Computed values

[RPBE//r2SCAN+rVV10] F-covered SiO2(0001) (α-quartz, 9.7 F/nm²), etch step (*O)SiF3 + HF(g) → *OH + SiF4(g) (HF breaking the last Si-O back bond; once the site has reacted with 1 HF), cell area 1.44 nm² (remark: not checked against measurements): E_ads of the reactant (negative if bound) = -0.01 eV, relative energy of the separated products (separated reactants = 0) = -0.73 eV, ΔE_rxn from isolated reactants to adsorbed products (before desorption) = -0.54 eV, desorption energy E_des of the volatile product = -0.19 eV
[LAK on r2SCAN geometries] am-Ga2O3, Ga atom (bonded to 4 O; 3.37 Å from the defect) at interstitial H (charge -1; as H on metal; nearest metals Ga at 1.5 Å, Ga at 2.9 Å, Ga at 2.9 Å, Ga at 3.0 Å and Ga at 3.0 Å) (remark: such values missed their lab check; a learned potential made the glass; usually not the lowest form at this charge; includes a lasting rearrangement of the glass): nuclear quadrupole coupling constant C_Q of ⁷¹Ga = -21.7 MHz
[r2SCAN meta-GGA] sinoite (Si2N2O), F_O, most stable geometry for each charge state (remark: not checked against measurements): lowest principal elastic dipole moment at charge +1 and EF = Ev (positive sign: defect expands the lattice) = -4.9 eV, elastic dipole tensor, middle principal component, q = +1, EF at VBM, positive if the defect expands the lattice = -0.6 eV, maximum eigenvalue of the elastic dipole tensor Pij for q = +1 and EF = E_VBM (positive = expansive) = 0.9 eV
[ωB97M-V//ωB97X-D3(BJ)] electron-attachment-induced cleavage of vapor-phase C2H5I into neutral C2H5 and the atomic iodine anion, parent molecule: iodoethane (remark: not checked against measurements): minimum energy thermochemically required for the reaction at 0 K = -0.64 eV